ZB indium monophosphide, substitutional antimony impurity at the indium site (SbIn), uncharged / r2SCAN + T-matrix and Boltzmann transport (remark: this method missed its lab check) / defect density required to reduce the lattice thermal conductivity by 10% at 300 K: 3.8e+17 cm⁻³ / defect density required to reduce the lattice thermal conductivity by 50% at 300 K: 1.3e+19 cm⁻³
4H-carborundum [P63mc, No. 186], iron interstitial (Fe_{i}), 4H host, orientation-averaged, defect in the -2 charge state, scattering by free electrons and holes omitted / r2SCAN + T-matrix and Boltzmann transport (remark: this method missed its lab check on dopants that give free carriers; the defect's scattering is probably a little low) / defect density required to reduce the lattice thermal conductivity by 10% at 300 K: 4.5e+18 cm⁻³ / defect density required to reduce the lattice thermal conductivity by 50% at 300 K: 7.5e+19 cm⁻³
wurtzite zinc monoxide, substitutional tin impurity at the zinc site (SnZn), charge state +2, free-carrier scattering neglected, directionally averaged / PBEsol (partly with r2SCAN force constants) + T-matrix and Boltzmann transport (remark: the same calculation in r2SCAN missed its lab check on dopants that give free carriers; the defect's scattering is probably a little low; the change in the bonds probably reaches beyond the atoms calculated) / defect density required to reduce the lattice thermal conductivity by 10% at 300 K: 1.9e+19 cm⁻³ / defect density required to reduce the lattice thermal conductivity by 50% at 300 K: 3e+20 cm⁻³
cubic boron monoarsenide [F-43m, No. 216], aluminum interstitial (Al_{i}), charge state +1, free-carrier scattering neglected / PBEsol (partly with r2SCAN force constants) + T-matrix and Boltzmann transport (remark: the same calculation in r2SCAN missed its lab check on dopants that give free carriers; rough, as its electronic state depends on the k-points; the force constants are rough) / defect density required to reduce the lattice thermal conductivity by 10% at 300 K: 3.5e+17 cm⁻³ / defect density required to reduce the lattice thermal conductivity by 50% at 300 K: 3.9e+18 cm⁻³
zinc-blende GaAs [F-43m], vacancy on As's site, charge +1, no free-carrier scattering / HSE06 (partly with r2SCAN force constants) + T-matrix and Boltzmann transport (remark: the same calculation in r2SCAN missed its lab check on dopants that give free carriers; the defect's scattering is probably a little low; a lower structure may have been missed; this charge state may not be the stable one) / defect density required to reduce the lattice thermal conductivity by 10% at 300 K: 2.7e+18 cm⁻³ / defect density required to reduce the lattice thermal conductivity by 50% at 300 K: 4.4e+19 cm⁻³
diamond cubic elemental silicon [Fd-3m, No. 227], substitutional beryllium (BeSi), charge state -2, free-carrier scattering neglected / PBEsol (partly with r2SCAN force constants) + T-matrix and Boltzmann transport (remark: the same calculation in r2SCAN missed its lab check on dopants that give free carriers) / defect density required to reduce the lattice thermal conductivity by 10% at 300 K: 4.9e+19 cm⁻³ / defect density required to reduce the lattice thermal conductivity by 50% at 300 K: 7.2e+20 cm⁻³
IGZO [R3m, No. 160], substitutional boron impurity at the gallium site (BGa), ordered model, q = 0, orientational average / r2SCAN + T-matrix and Boltzmann transport (remark: this method missed its lab check; the real, disordered material conducts heat much less well) / defect density required to reduce the lattice thermal conductivity by 10% at 300 K: 4.9e+19 cm⁻³ / defect density required to reduce the lattice thermal conductivity by 50% at 300 K: 9.6e+20 cm⁻³
bixbyite In2O3 [Ia-3], Zr on In's site, C2-symmetric In site, charge +1, no free-carrier scattering / r2SCAN + T-matrix and Boltzmann transport (remark: this method missed its lab check on dopants that give free carriers; the defect's scattering is probably a little low) / defect density required to reduce the lattice thermal conductivity by 10% at 300 K: 5.2e+20 cm⁻³
zinc-blende aluminium arsenide [F-43m, No. 216], substitutional lanthanum impurity at the aluminum site (LaAl), uncharged / r2SCAN + T-matrix and Boltzmann transport (remark: this method missed its lab check) / defect density required to reduce the lattice thermal conductivity by 10% at 300 K: 1.7e+18 cm⁻³ / defect density required to reduce the lattice thermal conductivity by 50% at 300 K: 2.5e+19 cm⁻³
β-trisilicon tetranitride [P63/m, No. 176], substitutional hydrogen impurity at the nitrogen site (HN), N site at Wyckoff 2c (C_3 axis), q = 0, H relaxed off-site, orientational average / PBEsol (partly with r2SCAN force constants) + T-matrix and Boltzmann transport (remark: the same calculation in r2SCAN missed its lab check; this method makes the pure crystal's conductivity far too high; a defect's relative effect may be much too large; rough, as an atom is too loosely held to be harmonic) / defect density required to reduce the lattice thermal conductivity by 10% at 300 K: 4.1e+18 cm⁻³ / defect density required to reduce the lattice thermal conductivity by 50% at 300 K: 5.4e+19 cm⁻³
beta-gallium sesquioxide, substitutional platinum impurity at the gallium site (PtGa), octahedral Ga site, +1 charge state, free-carrier scattering neglected, directionally averaged / r2SCAN + T-matrix and Boltzmann transport (remark: this method missed its lab check on dopants that give free carriers; the defect's scattering is probably a little low) / defect density required to reduce the lattice thermal conductivity by 10% at 300 K: 8.5e+19 cm⁻³
periclase (magnesium monoxide), substitutional manganese impurity at the magnesium site (MnMg), neutral charge state, spin magnetic moment 5 μ_B / PBEsol (partly with r2SCAN force constants) + T-matrix and Boltzmann transport (remark: the same calculation in r2SCAN missed its lab check; leaves out scattering by the defect's spin or reorientation) / defect density required to reduce the lattice thermal conductivity by 10% at 300 K: 5.6e+19 cm⁻³
zinc-blende aluminium antimonide, substitutional phosphorus impurity at the aluminum site (PAl), uncharged / PBEsol (partly with r2SCAN force constants) + T-matrix and Boltzmann transport (remark: the same calculation in r2SCAN missed its lab check; from a small supercell, whose images affect the defect strongly) / defect density required to reduce the lattice thermal conductivity by 10% at 300 K: 1.9e+18 cm⁻³ / defect density required to reduce the lattice thermal conductivity by 50% at 300 K: 4.3e+19 cm⁻³
2H-aluminium nitride, substitutional sulfur impurity at the nitrogen site (SN), charge state +1, free-carrier scattering neglected, directionally averaged / PBEsol (partly with r2SCAN force constants) + T-matrix and Boltzmann transport (remark: the same calculation in r2SCAN missed its lab check on dopants that give free carriers; the defect's scattering is probably a little low) / defect density required to reduce the lattice thermal conductivity by 10% at 300 K: 7.8e+18 cm⁻³ / defect density required to reduce the lattice thermal conductivity by 50% at 300 K: 1.4e+20 cm⁻³
boron nitride [F-43m, No. 216], iron interstitial (Fe_{i}), charge state +2, free-carrier scattering neglected / PBEsol (partly with r2SCAN force constants) + T-matrix and Boltzmann transport (remark: the same calculation in r2SCAN missed its lab check on dopants that give free carriers; the defect's scattering is probably a little low; from a small supercell, whose images affect the defect strongly; rough, as an atom is too loosely held to be harmonic) / defect density required to reduce the lattice thermal conductivity by 10% at 300 K: 1.5e+18 cm⁻³ / defect density required to reduce the lattice thermal conductivity by 50% at 300 K: 1.9e+19 cm⁻³
zinc-blende indium monoarsenide [F-43m, No. 216], substitutional tellurium impurity at the arsenic site (TeAs), charge state +1, free-carrier scattering neglected / PBEsol (partly with r2SCAN force constants) + T-matrix and Boltzmann transport (remark: the same calculation in r2SCAN missed its lab check on dopants that give free carriers; the defect's scattering is probably a little low; the host's gap nearly or wholly closes in this functional) / defect density required to reduce the lattice thermal conductivity by 10% at 300 K: 2.3e+19 cm⁻³ / defect density required to reduce the lattice thermal conductivity by 50% at 300 K: 4.9e+20 cm⁻³
B3 aluminum monophosphide, substitutional oxygen impurity at the phosphorus site (OP), charge state -1, off-center O, free-carrier scattering neglected / HSE06 (partly with r2SCAN force constants) + T-matrix and Boltzmann transport (remark: the same calculation in r2SCAN missed its lab check on dopants that give free carriers; the defect's scattering is probably a little low) / defect density required to reduce the lattice thermal conductivity by 10% at 300 K: 6.7e+18 cm⁻³ / defect density required to reduce the lattice thermal conductivity by 50% at 300 K: 8.1e+19 cm⁻³
corundum (aluminum(III) oxide), substitutional hydrogen impurity at the oxygen site (HO), H shifted off its lattice site (interstitial-like, adjacent vacancy), net defect charge -1, no phonon scattering by carriers, direction-averaged / HSE06 (partly with r2SCAN force constants) + T-matrix and Boltzmann transport (remark: the same calculation in r2SCAN missed its lab check on dopants that give free carriers; the defect's scattering is probably a little low) / defect density required to reduce the lattice thermal conductivity by 10% at 300 K: 3e+19 cm⁻³ / defect density required to reduce the lattice thermal conductivity by 50% at 300 K: 4.7e+20 cm⁻³
monoclinic hafnium(IV) oxide [P21/c, No. 14], substitutional indium impurity at the hafnium site (InHf), charge state -1, free-carrier scattering neglected, directionally averaged / HSE06 (partly with r2SCAN force constants) + T-matrix and Boltzmann transport (remark: the same calculation in r2SCAN missed its lab check on dopants that give free carriers; the defect's scattering is probably a little low; the host's anharmonic force constants fit less well than usual) / defect density required to reduce the lattice thermal conductivity by 10% at 300 K: 2.3e+20 cm⁻³
wurtzite GaN [P63mc], interstitial F, charge -1, no free-carrier scattering, averaged over directions / PBEsol (partly with r2SCAN force constants) + T-matrix and Boltzmann transport (remark: the same calculation in r2SCAN missed its lab check on dopants that give free carriers; the defect's scattering is probably a little low) / defect density required to reduce the lattice thermal conductivity by 10% at 300 K: 2e+19 cm⁻³ / defect density required to reduce the lattice thermal conductivity by 50% at 300 K: 2.8e+20 cm⁻³
zinc-blende gallium monophosphide [F-43m, No. 216], magnesium interstitial (Mg_{i}), charge state +2, free-carrier scattering neglected / r2SCAN + T-matrix and Boltzmann transport (remark: this method missed its lab check on dopants that give free carriers; the defect's scattering is probably a little low) / defect density required to reduce the lattice thermal conductivity by 10% at 300 K: 1e+19 cm⁻³ / defect density required to reduce the lattice thermal conductivity by 50% at 300 K: 1.5e+20 cm⁻³
rutile germanium(IV) oxide, substitutional silicon impurity at the germanium site (SiGe), charge state 0, orientational average / PBEsol (partly with r2SCAN force constants) + T-matrix and Boltzmann transport (remark: the same calculation in r2SCAN missed its lab check) / defect density required to reduce the lattice thermal conductivity by 10% at 300 K: 1.4e+20 cm⁻³
diamond-cubic germanium [Fd-3m, No. 227], substitutional arsenic (AsGe), charge state +1, free-carrier scattering neglected / r2SCAN + T-matrix and Boltzmann transport (remark: this method missed its lab check on dopants that give free carriers) / defect density required to reduce the lattice thermal conductivity by 10% at 300 K: 3.1e+20 cm⁻³
wurtzite beryllium monoxide, substitutional hydrogen impurity at the oxygen site (HO), H shifted off its lattice site (interstitial-like, adjacent vacancy), net defect charge -1, no phonon scattering by carriers, direction-averaged / PBEsol (partly with r2SCAN force constants) + T-matrix and Boltzmann transport (remark: the same calculation in r2SCAN missed its lab check on dopants that give free carriers; the defect's scattering is probably a little low) / defect density required to reduce the lattice thermal conductivity by 10% at 300 K: 6.9e+18 cm⁻³ / defect density required to reduce the lattice thermal conductivity by 50% at 300 K: 8e+19 cm⁻³
zinc-blende GeSi, phosphorus interstitial (P_{i}), modeled as ordered, charge state q = +1, no phonon scattering by electrons or holes / r2SCAN + T-matrix and Boltzmann transport (remark: this method missed its lab check on dopants that give free carriers; the real, disordered material conducts heat much less well; rough, as an atom is too loosely held to be harmonic) / defect density required to reduce the lattice thermal conductivity by 10% at 300 K: 4e+18 cm⁻³ / defect density required to reduce the lattice thermal conductivity by 50% at 300 K: 5.7e+19 cm⁻³
cubic diamond (carbon), V_C, charge state +2, free-carrier scattering neglected / r2SCAN + T-matrix and Boltzmann transport (remark: this method missed its lab check on dopants that give free carriers; a lower structure may have been missed; this charge state may not be the stable one) / defect density required to reduce the lattice thermal conductivity by 10% at 300 K: 1.7e+18 cm⁻³ / defect density required to reduce the lattice thermal conductivity by 50% at 300 K: 2.3e+19 cm⁻³